A substitutional O atom in C (space group Fd3̄m) (charge +1, spin 1/2, about C3v symmetry, nucleus: C with 3 C at 1.48 Å, with the most spin) was studied in PBEsol on HSE06 geometries, where its isotropic ¹³C hyperfine coupling a equals 98.5 MHz, its axial ¹³C hyperfine coupling b (A∥ = a + 2b) equals 69.3 MHz and its net spin on the atom (in its Voronoi cell) equals 0.587 electrons.